Calculated properties

| formula | space group | theory | remark | result |
|---|---|---|---|---|
| Br1 Eu1 Mg1 P1 | P63mc | r²SCAN+rVV10 | the magnetic order is undecided | highest magnetic moment on any atom 6.83 Bohr magnetons; net magnetization 0.75 T; ferromagnetic stabilization energy relative to the lowest competing magnetic order 0.0 meV per magnetic atom |
| Ni1 S1 Se1 | P213 | r2SCAN | - | highest magnetic moment on any atom 1.27 Bohr magnetons; net magnetization 0.00 T; ferromagnetic stabilization energy relative to the lowest competing magnetic order -109 meV per magnetic atom |
| Ba4Fe3TiO12 | Im-3 | r²SCAN+U | - | highest magnetic moment on any atom 3.37 Bohr magnetons; net magnetization 0.56 T; ferromagnetic stabilization energy relative to the lowest competing magnetic order 27 meV per magnetic atom |
| zircon-type LuCrO4 | - | PBE | - | highest magnetic moment on any atom 0.75 Bohr magnetons; net magnetization 0.15 T; absolute spin polarisation at the Fermi level 100 %; ferromagnetic stabilization energy relative to the lowest competing magnetic order 12 meV per magnetic atom |
| Co1 F6 Li1 Pd1 | R3 | r²SCAN+U | - | highest magnetic moment on any atom 3.06 Bohr magnetons; net magnetization 0.21 T |
| Br2 I1 V1 | P-1 | r²SCAN+U | the magnetic order is undecided | highest magnetic moment on any atom 1.91 Bohr magnetons; net magnetization 0.18 T; ferromagnetic stabilization energy relative to the lowest competing magnetic order 0.0 meV per magnetic atom |
| Li2 Ni2 O6 Te1 | C2/m | r²SCAN+U | - | highest magnetic moment on any atom 1.68 Bohr magnetons; net magnetization 0.00 T; ferromagnetic stabilization energy relative to the lowest competing magnetic order -5 meV per magnetic atom |
| CsWCl5 | P4/m | r²SCAN+U | - | highest magnetic moment on any atom 1.26 Bohr magnetons; net magnetization 0.00 T; ferromagnetic stabilization energy relative to the lowest competing magnetic order -35 meV per magnetic atom |
| Co4 Cu1 Ni1 | P-6 | r2SCAN | - | highest magnetic moment on any atom 1.99 Bohr magnetons; net magnetization 1.45 T; absolute spin polarisation at the Fermi level 58 %; ferromagnetic stabilization energy relative to the lowest competing magnetic order 120 meV per magnetic atom |
| KNi2F5 | C2/m | r²SCAN+rVV10 | - | highest magnetic moment on any atom 1.69 Bohr magnetons; net magnetization 0.00 T; ferromagnetic stabilization energy relative to the lowest competing magnetic order -27 meV per magnetic atom |
| NaMnPO4·H2O | Pmn21 | r²SCAN+U+rVV10 | - | highest magnetic moment on any atom 4.19 Bohr magnetons; net magnetization 0.00 T; ferromagnetic stabilization energy relative to the lowest competing magnetic order -8 meV per magnetic atom |
| Mn4Fe6O13 | I-43m | r²SCAN+U | - | highest magnetic moment on any atom 4.06 Bohr magnetons; net magnetization 0.00 T; ferromagnetic stabilization energy relative to the lowest competing magnetic order -244.5 meV per magnetic atom |
| Ba3 Br1 Cr1 Te4 | I4/mcm | PBE | - | highest magnetic moment on any atom 2.82 Bohr magnetons; net magnetization 0.00 T; ferromagnetic stabilization energy relative to the lowest competing magnetic order -3 meV per magnetic atom |
| FeCl3·2H2O | C2/m | r²SCAN+rVV10 | - | highest magnetic moment on any atom 3.83 Bohr magnetons; net magnetization 0.00 T; ferromagnetic stabilization energy relative to the lowest competing magnetic order -139 meV per magnetic atom |
| Hg1 N2 Ti6 Tl1 | Fm-3m | r2SCAN | - | highest magnetic moment on any atom 0.32 Bohr magnetons; net magnetization 0.00 T; absolute spin polarisation at the Fermi level 0.0 %; ferromagnetic stabilization energy relative to the lowest competing magnetic order -4 meV per magnetic atom |
| Li2 Mn1 Tl1 | Fm-3m | r2SCAN | - | highest magnetic moment on any atom 4.33 Bohr magnetons; net magnetization 0.72 T; absolute spin polarisation at the Fermi level 36 %; ferromagnetic stabilization energy relative to the lowest competing magnetic order 55.2 meV per magnetic atom |